DFT results

1. orthorhombic perovskite barium titanium oxide: HSE03 computed band gap E_g 3.23 eV; vs lab value: BaTiO3 (P4mm): band gap = 3.1 eV (undoped, approximate)